cubic PaO2(311) surface in Fm-3m, #225, 8.1 Å film; optB86b-vdW; work function 3.18 eV
CoNi3 in P-6m2, (11-20) surface, 6.1 Å film; HSEsol (remark: doubtful: the cells may be in different spin or electronic states, so their differences needn't come from the stated change); work function 4.34 eV
CaMnFeGe2 in I-4m2, (100) surface, 3.9 Å film; r²SCAN+SOC; work function 3.92 eV
EuRu2As2 in I4/mmm, (101) surface, 7.7 Å film; GGA-PBEsol; work function 4.63 eV
tetragonal Ag7Cu3(110) surface in P4/mmm, #123, 8.1 Å film; HISS; work function 4.09 eV
monoclinic AgAuS2(010) surface in C2/m, #12, 3.6 Å film; r²SCAN; work function 5.97 eV
hexagonal Mg3La3AuIn2(10-10) surface in P-62m, #189, 6.6 Å film; BLYP; work function 1.94 eV
FeCo2Ga in Fm-3m, (110) surface, 6.0 Å film; HSE (remark: doubtful); work function 4.73 eV
orthorhombic MgZrNi2(010) surface in Amm2, #38, 10.1 Å film; LDA; work function 4.01 eV
orthorhombic MnGaB(110) surface in Cmmm, #65, 11.1 Å film; HSE; work function 4.44 eV
TaRh2 in Cmcm, (010) surface, 11.9 Å film; r²SCAN; work function 4.68 eV
monoclinic NbWGe4(100) surface in C2/m, #12, 12.5 Å film; r²SCAN; work function 4.33 eV